Relaxed structures from a DFT study of Ir on Si's site at the Lomer edge dislocation in Si (Fd-3m)

They can include metastable forms and reference structures, such as a clean host or a free molecule. Learned potentials proposed many of the starting structures, and made any amorphous part.

The defect in the dipole's cell (IrSi559, net moment 1 μB), relaxed in r2SCAN:
560
Lattice="19.118 -19.3038 -1.9265 19.1181 19.3038 1.9234 0 0 15.3992" pbc="T T T"
Si 19.197 -17.247 -0.002
Si 21.213 -15.863 -0.002
Si 17.386 -15.841 -0.002
Si 15.895 -11.676 -0.001
Si 19.628 -11.734 -0.002
Si 23.468 -11.727 -0.002
Si 12.124 -11.559 -0.002
Si 25.448 -10.362 -0.002
Si 10.192 -10.293 0.002
Si 14.048 -10.292 0
Si 17.784 -10.311 -0.001
Si 21.551 -10.338 -0.002
Si 8.272 -6.472 0.001
Si 12.113 -6.472 0
Si 15.826 -6.303 -0.001
Si 19.537 -6.177 -0.002
Si 23.404 -6.152 -0.002
Si 27.359 -6.03 -0.002
Si 31.283 -6.042 -0.002
Si 10.193 -5.237 0.001
Si 6.49 -5.022 0.001
Si 13.897 -5.02 0
Si 17.58 -4.806 -0.001
Si 21.404 -4.785 -0.001
Si 25.299 -4.729 -0.002
Si 33.342 -4.741 -0.002
Si 29.332 -4.578 -0.002
Si 9 -1.242 0
Si 11.381 -1.242 0.001
Si 5.409 -0.763 0
Si 14.97 -0.759 0
Si 1.54 -0.707 0
Si 18.846 -0.687 0
Si 26.713 -0.669 0.001
Si 35.904 -0.666 -0.003
Si 22.818 -0.514 0
Si 31.959 -0.548 -0.003
Si 24.038 2.071 1.761
Si 18.848 -18.591 1.923
Si 17.578 -14.483 1.923
Si 21.393 -14.492 1.923
Si 19.529 -13.103 1.923
Si 23.393 -13.13 1.923
Si 15.824 -12.99 1.924
Si 10.192 -9.014 1.926
Si 14.049 -9.008 1.924
Si 17.786 -8.973 1.924
Si 21.553 -8.945 1.922
Si 25.45 -8.926 1.923
Si 29.313 -8.924 1.924
Si 8.261 -7.747 1.926
Si 12.124 -7.746 1.926
Si 15.894 -7.617 1.924
Si 23.471 -7.558 1.922
Si 19.631 -7.548 1.922
Si 27.379 -7.478 1.923
Si 10.193 -3.991 1.926
Si 6.583 -3.721 1.926
Si 13.804 -3.719 1.925
Si 17.393 -3.448 1.922
Si 21.24 -3.388 1.903
Si 25.191 -3.33 1.924
Si 33.472 -3.343 1.923
Si 29.351 -3.141 1.943
Si 8.504 -2.476 1.925
Si 11.881 -2.475 1.926
Si 4.986 -2.097 1.926
Si 15.401 -2.093 1.924
Si 19.203 -2.036 1.918
Si 23.105 -1.97 1.9
Si 35.573 -2.02 1.922
Si 27.132 -1.941 1.932
Si 31.578 -1.902 1.925
Si 7.935 1.899 1.925
Si 12.44 1.899 1.925
Si 3.936 2.025 1.925
Si 16.436 2.029 1.924
Si 20.29 2.077 1.919
Si 34.517 2.1 1.921
Si 27.607 2.453 1.9
Si 30.995 2.478 1.919
Si 10.187 3.114 1.925
Si 6.04 3.347 1.925
Si 14.332 3.347 1.925
Si 18.273 3.447 1.927
Si 22.103 3.481 1.922
Si 25.668 3.682 1.891
Si 32.919 3.723 1.922
Si 29.292 3.978 1.915
Si 8.255 7.489 1.925
Si 12.127 7.486 1.925
Si 16.033 7.573 1.925
Si 19.871 7.569 1.927
Si 23.609 7.622 1.923
Si 27.377 7.744 1.924
Si 10.193 8.93 1.925
Si 14.055 8.936 1.925
Si 17.95 8.961 1.926
Si 21.721 8.985 1.925
Si 25.454 9.009 1.925
Si 23.681 12.994 1.924
Si 16.114 13.137 1.924
Si 19.977 13.109 1.924
Si 18.114 14.499 1.924
Si 21.929 14.488 1.924
Si 19.198 -17.246 3.848
Si 21.214 -15.863 3.848
Si 17.387 -15.84 3.848
Si 15.894 -11.676 3.849
Si 19.628 -11.734 3.848
Si 23.468 -11.726 3.848
Si 12.121 -11.562 3.847
Si 25.447 -10.362 3.848
Si 14.046 -10.295 3.849
Si 17.783 -10.311 3.848
Si 21.55 -10.337 3.847
Si 15.827 -6.304 3.849
Si 19.542 -6.17 3.84
Si 23.4 -6.153 3.846
Si 27.357 -6.033 3.85
Si 17.581 -4.805 3.847
Si 21.41 -4.773 3.834
Si 25.296 -4.733 3.844
Si 33.341 -4.74 3.849
Si 9.001 -1.242 3.85
Si 14.973 -0.76 3.848
Si 1.54 -0.707 3.85
Si 18.848 -0.698 3.845
Si 22.726 -0.654 3.839
Si 35.903 -0.665 3.846
Si 26.667 -0.554 3.819
Si 31.961 -0.543 3.846
Si 7.543 0.548 3.85
Si 12.838 0.549 3.849
Si 16.781 0.675 3.847
Si 20.659 0.724 3.838
Si 24.533 0.777 3.766
Si 34.094 0.767 3.847
Si 28.115 1.243 3.838
Si 30.499 1.243 3.844
Si 10.189 4.576 3.85
Si 6.167 4.745 3.849
Si 25.592 4.992 3.827
Si 33.015 5.024 3.846
Si 29.305 5.227 3.839
Si 8.228 6.041 3.85
Si 23.678 6.302 3.843
Si 27.377 6.451 3.836
Si 31.226 6.467 3.844
Si 21.722 10.32 3.85
Si 25.455 10.293 3.849
Si 19.879 11.742 3.85
Si 23.612 11.681 3.85
Si 22.119 15.845 3.849
Si 18.295 15.869 3.849
Si 20.31 17.253 3.849
Si 8.272 -6.473 3.851
Si 12.113 -6.473 3.852
Si 31.286 -6.047 3.856
Si 10.193 -5.237 3.851
Si 6.49 -5.022 3.851
Si 13.897 -5.021 3.851
Si 29.333 -4.591 3.858
Si 11.383 -1.242 3.85
Si 5.409 -0.763 3.85
Si 3.602 0.671 3.85
Si 14.211 4.744 3.85
Si 18.101 4.814 3.852
Si 21.913 4.823 3.851
Si 12.151 6.039 3.85
Si 16.103 6.172 3.851
Si 19.966 6.202 3.852
Si 17.954 10.35 3.851
Si 14.059 10.369 3.851
Si 16.038 11.736 3.85
Si 12.136 11.818 3.851
Si 24.106 2.089 5.74
Si 18.847 -18.59 5.773
Si 17.579 -14.483 5.773
Si 21.393 -14.492 5.773
Si 19.529 -13.102 5.773
Si 23.393 -13.13 5.773
Si 15.825 -12.989 5.774
Si 10.186 -9.024 5.775
Si 14.047 -9.01 5.774
Si 17.788 -8.97 5.771
Si 21.552 -8.945 5.772
Si 25.448 -8.926 5.773
Si 29.312 -8.924 5.774
Si 12.12 -7.753 5.775
Si 8.26 -7.75 5.776
Si 15.892 -7.618 5.774
Si 23.469 -7.557 5.772
Si 19.633 -7.543 5.768
Si 27.377 -7.478 5.774
Si 10.192 -3.991 5.775
Si 6.582 -3.72 5.775
Si 13.803 -3.718 5.774
Si 17.388 -3.45 5.772
Si 21.221 -3.418 5.769
Si 25.167 -3.334 5.769
Si 33.463 -3.34 5.772
Si 29.315 -3.11 5.77
Si 8.504 -2.475 5.775
Si 11.88 -2.475 5.775
Si 4.985 -2.096 5.775
Si 15.399 -2.092 5.774
Si 19.2 -2.041 5.771
Si 23.065 -2.002 5.768
Si 35.569 -2.018 5.772
Si 27.058 -1.885 5.763
Si 31.568 -1.893 5.771
Si 7.936 1.898 5.775
Si 12.445 1.898 5.774
Si 3.936 2.025 5.775
Si 16.447 2.025 5.774
Si 20.308 2.056 5.77
Si 34.52 2.101 5.771
Si 27.62 2.472 5.767
Si 30.999 2.476 5.77
Si 10.19 3.114 5.774
Si 6.041 3.347 5.774
Si 14.34 3.345 5.775
Si 18.291 3.439 5.774
Si 22.123 3.46 5.768
Si 25.699 3.717 5.768
Si 32.921 3.722 5.772
Si 29.308 3.989 5.769
Si 8.255 7.489 5.775
Si 12.128 7.486 5.775
Si 16.034 7.572 5.776
Si 19.874 7.565 5.777
Si 23.612 7.616 5.77
Si 27.37 7.729 5.765
Si 10.193 8.93 5.775
Si 14.056 8.936 5.776
Si 17.952 8.959 5.776
Si 21.723 8.981 5.773
Si 25.455 9.005 5.772
Si 29.304 9.001 5.77
Si 23.681 12.994 5.775
Si 16.113 13.139 5.775
Si 19.977 13.109 5.775
Si 18.114 14.499 5.774
Si 21.929 14.488 5.774
Si 19.198 -17.247 7.698
Si 21.213 -15.863 7.698
Si 17.388 -15.84 7.698
Si 15.896 -11.673 7.699
Si 19.627 -11.733 7.698
Si 23.467 -11.726 7.698
Si 12.122 -11.562 7.701
Si 25.446 -10.362 7.698
Si 14.046 -10.294 7.7
Si 17.786 -10.306 7.699
Si 21.549 -10.337 7.698
Si 8.272 -6.473 7.699
Si 12.112 -6.473 7.697
Si 15.826 -6.304 7.698
Si 19.535 -6.179 7.698
Si 23.398 -6.155 7.698
Si 27.351 -6.029 7.698
Si 31.276 -6.034 7.697
Si 10.192 -5.237 7.699
Si 6.49 -5.022 7.7
Si 13.896 -5.021 7.698
Si 17.579 -4.805 7.698
Si 21.4 -4.789 7.698
Si 25.29 -4.728 7.698
Si 33.337 -4.737 7.697
Si 29.314 -4.567 7.698
Si 9.001 -1.242 7.7
Si 11.382 -1.242 7.7
Si 5.409 -0.763 7.7
Si 14.973 -0.76 7.699
Si 1.539 -0.707 7.699
Si 18.847 -0.702 7.699
Si 22.724 -0.66 7.699
Si 35.903 -0.665 7.696
Si 26.664 -0.546 7.698
Si 31.959 -0.544 7.697
Si 7.543 0.548 7.7
Si 12.839 0.548 7.7
Si 3.602 0.671 7.7
Si 16.783 0.673 7.699
Si 20.66 0.717 7.699
Si 24.532 0.77 7.699
Si 34.094 0.768 7.697
Si 28.118 1.246 7.697
Si 30.501 1.245 7.697
Si 10.19 4.576 7.699
Si 6.167 4.745 7.699
Si 14.215 4.742 7.7
Si 18.11 4.807 7.699
Si 21.929 4.81 7.699
Si 25.601 5.013 7.698
Si 33.016 5.024 7.698
Si 29.309 5.231 7.698
Si 8.229 6.04 7.699
Si 12.153 6.037 7.699
Si 16.109 6.167 7.699
Si 19.976 6.193 7.699
Si 23.68 6.307 7.699
Si 27.387 6.463 7.698
Si 31.23 6.469 7.698
Si 21.724 10.316 7.699
Si 25.455 10.288 7.699
Si 14.06 10.367 7.702
Si 17.953 10.351 7.699
Si 16.037 11.737 7.699
Si 19.88 11.74 7.699
Si 23.613 11.679 7.699
Si 12.137 11.815 7.704
Si 22.117 15.846 7.699
Si 18.292 15.87 7.698
Si 20.308 17.253 7.698
Si 18.847 -18.591 9.623
Si 17.577 -14.483 9.623
Si 21.393 -14.491 9.623
Si 19.529 -13.102 9.623
Si 23.393 -13.13 9.623
Si 15.825 -12.989 9.623
Si 10.192 -9.014 9.623
Si 14.05 -9.007 9.623
Si 17.789 -8.97 9.626
Si 21.552 -8.945 9.623
Si 25.448 -8.926 9.623
Si 29.312 -8.924 9.621
Si 8.261 -7.747 9.624
Si 12.125 -7.746 9.623
Si 15.894 -7.616 9.624
Si 23.469 -7.557 9.624
Si 19.634 -7.542 9.628
Si 27.377 -7.479 9.622
Si 10.192 -3.991 9.624
Si 6.582 -3.721 9.625
Si 13.802 -3.72 9.623
Si 17.388 -3.45 9.624
Si 21.22 -3.418 9.627
Si 25.166 -3.334 9.627
Si 33.464 -3.34 9.622
Si 29.315 -3.111 9.625
Si 8.504 -2.476 9.624
Si 11.88 -2.475 9.625
Si 4.985 -2.097 9.625
Si 15.399 -2.093 9.624
Si 19.199 -2.041 9.627
Si 23.065 -2.002 9.63
Si 35.569 -2.019 9.621
Si 27.058 -1.885 9.634
Si 31.568 -1.894 9.623
Si 7.936 1.898 9.624
Si 12.445 1.898 9.625
Si 3.936 2.025 9.625
Si 16.447 2.024 9.625
Si 20.308 2.056 9.627
Si 34.52 2.1 9.622
Si 27.62 2.472 9.628
Si 30.999 2.475 9.625
Si 10.19 3.114 9.624
Si 6.041 3.347 9.624
Si 14.34 3.345 9.625
Si 18.291 3.439 9.625
Si 22.122 3.46 9.63
Si 25.698 3.717 9.63
Si 32.92 3.722 9.623
Si 29.308 3.989 9.626
Si 8.254 7.488 9.624
Si 12.128 7.485 9.624
Si 16.036 7.569 9.623
Si 19.873 7.566 9.62
Si 23.612 7.615 9.628
Si 27.371 7.729 9.631
Si 10.192 8.929 9.624
Si 14.058 8.931 9.623
Si 17.952 8.959 9.621
Si 21.724 8.98 9.625
Si 25.455 9.004 9.625
Si 29.304 9.001 9.627
Si 23.68 12.994 9.623
Si 16.11 13.14 9.623
Si 19.976 13.11 9.623
Si 18.112 14.499 9.623
Si 21.928 14.488 9.623
Si 24.105 2.089 9.657
Si 19.196 -17.247 11.548
Si 21.212 -15.863 11.548
Si 17.385 -15.841 11.548
Si 15.895 -11.675 11.548
Si 19.628 -11.734 11.548
Si 23.467 -11.726 11.548
Si 12.124 -11.558 11.549
Si 25.447 -10.362 11.548
Si 10.192 -10.293 11.547
Si 14.048 -10.292 11.549
Si 17.784 -10.311 11.548
Si 21.55 -10.337 11.548
Si 8.272 -6.473 11.55
Si 12.114 -6.472 11.549
Si 15.828 -6.303 11.549
Si 27.357 -6.033 11.546
Si 31.286 -6.047 11.539
Si 10.193 -5.237 11.55
Si 6.49 -5.022 11.55
Si 13.897 -5.02 11.549
Si 33.341 -4.741 11.545
Si 29.333 -4.59 11.537
Si 9.001 -1.242 11.549
Si 11.382 -1.243 11.55
Si 5.409 -0.763 11.55
Si 14.973 -0.761 11.549
Si 1.539 -0.707 11.549
Si 35.903 -0.665 11.546
Si 31.961 -0.544 11.548
Si 7.543 0.547 11.549
Si 12.838 0.549 11.55
Si 3.602 0.671 11.55
Si 34.094 0.767 11.546
Si 10.189 4.576 11.549
Si 6.166 4.745 11.549
Si 14.211 4.743 11.549
Si 18.101 4.813 11.547
Si 21.911 4.825 11.545
Si 33.015 5.024 11.547
Si 8.228 6.04 11.549
Si 12.151 6.038 11.549
Si 16.103 6.17 11.548
Si 19.965 6.202 11.545
Si 17.954 10.35 11.546
Si 21.723 10.32 11.548
Si 25.455 10.292 11.548
Si 14.06 10.367 11.545
Si 16.037 11.736 11.546
Si 19.879 11.742 11.547
Si 23.612 11.681 11.547
Si 12.137 11.815 11.543
Si 22.117 15.845 11.548
Si 18.292 15.87 11.548
Si 20.308 17.253 11.548
Si 19.543 -6.169 11.556
Si 23.401 -6.153 11.55
Si 17.581 -4.805 11.551
Si 21.41 -4.772 11.563
Si 25.296 -4.733 11.552
Si 18.848 -0.698 11.553
Si 22.726 -0.654 11.559
Si 26.667 -0.554 11.578
Si 16.781 0.674 11.551
Si 20.659 0.724 11.559
Si 24.532 0.778 11.632
Si 28.115 1.243 11.557
Si 30.498 1.242 11.551
Si 25.592 4.992 11.57
Si 29.304 5.227 11.556
Si 23.678 6.302 11.555
Si 27.377 6.451 11.56
Si 31.226 6.466 11.551
Si 18.848 -18.591 13.473
Si 17.578 -14.484 13.473
Si 21.393 -14.492 13.473
Si 19.529 -13.103 13.473
Si 23.393 -13.13 13.472
Si 15.825 -12.989 13.473
Si 10.191 -9.015 13.474
Si 14.049 -9.007 13.474
Si 17.786 -8.973 13.473
Si 21.553 -8.945 13.473
Si 25.45 -8.926 13.473
Si 29.313 -8.924 13.472
Si 8.261 -7.747 13.475
Si 12.124 -7.747 13.474
Si 15.894 -7.617 13.474
Si 23.471 -7.558 13.474
Si 19.632 -7.548 13.474
Si 27.379 -7.478 13.473
Si 10.193 -3.991 13.475
Si 6.583 -3.721 13.475
Si 13.804 -3.718 13.474
Si 17.393 -3.448 13.475
Si 21.24 -3.388 13.493
Si 25.191 -3.33 13.472
Si 33.472 -3.344 13.471
Si 29.351 -3.14 13.453
Si 8.504 -2.476 13.474
Si 11.881 -2.475 13.475
Si 4.986 -2.097 13.475
Si 15.401 -2.092 13.475
Si 19.203 -2.035 13.481
Si 23.105 -1.97 13.498
Si 35.573 -2.02 13.471
Si 27.131 -1.939 13.467
Si 31.579 -1.902 13.469
Si 7.935 1.898 13.474
Si 12.44 1.899 13.474
Si 3.935 2.025 13.474
Si 16.436 2.029 13.474
Si 20.289 2.077 13.478
Si 34.517 2.099 13.472
Si 27.606 2.452 13.496
Si 30.995 2.478 13.475
Si 10.187 3.114 13.474
Si 6.04 3.347 13.474
Si 14.332 3.346 13.475
Si 18.273 3.446 13.472
Si 22.1 3.483 13.473
Si 25.667 3.681 13.507
Si 32.919 3.723 13.472
Si 29.292 3.977 13.48
Si 8.255 7.489 13.474
Si 12.127 7.486 13.473
Si 16.033 7.572 13.473
Si 19.871 7.569 13.471
Si 23.609 7.623 13.475
Si 27.377 7.744 13.472
Si 10.192 8.93 13.473
Si 14.055 8.936 13.472
Si 17.95 8.961 13.472
Si 21.721 8.985 13.473
Si 25.455 9.009 13.473
Si 23.681 12.994 13.473
Si 16.113 13.137 13.472
Si 19.977 13.109 13.473
Si 18.114 14.499 13.473
Si 21.928 14.488 13.473
Si 24.034 2.074 13.634
Si 7.543 0.547 15.399
Si 12.835 0.549 15.399
Si 3.602 0.671 15.399
Si 16.775 0.677 15.399
Si 20.656 0.734 15.399
Ir 24.694 0.722 15.395
Si 34.093 0.764 15.396
Si 28.107 1.182 15.398
Si 30.502 1.242 15.397
Si 10.188 4.576 15.399
Si 6.166 4.745 15.399
Si 14.21 4.745 15.399
Si 18.1 4.815 15.399
Si 21.905 4.834 15.398
Si 25.607 5.028 15.398
Si 33.016 5.024 15.396
Si 29.307 5.234 15.397
Si 8.228 6.04 15.399
Si 12.15 6.039 15.399
Si 16.101 6.172 15.399
Si 19.961 6.209 15.399
Si 23.674 6.309 15.399
Si 27.39 6.474 15.398
Si 31.229 6.469 15.397
Si 17.954 10.35 15.398
Si 21.722 10.32 15.398
Si 25.455 10.293 15.398
Si 14.059 10.369 15.398
Si 16.037 11.736 15.398
Si 19.878 11.742 15.398
Si 23.612 11.681 15.398
Si 12.136 11.818 15.397
Si 22.119 15.845 15.398
Si 18.295 15.869 15.398
Si 20.31 17.252 15.398
